First-principles data

Formula & Case & Method & Remark & Transition-state destabilization relative to the clean surface, both energies referenced to the gas (positive = less stable) [eV] \\
\hline
reaction Ru(hfac)2(CO)2* → Ru(hfac)2(CO)* + CO* on Ru(0001) precovered with 12.6 Si per nm² & 1.59 nm² cell, hfac: hexafluoroacetylacetonate & rev-vdW-DF2 & this method missed its lab check on clean surfaces' barriers; the layer has a lower arrangement that the search missed; the surface itself rearranges; the search may have missed a lower arrangement of the layer; it binds differently on the clean surface & 2.83 \\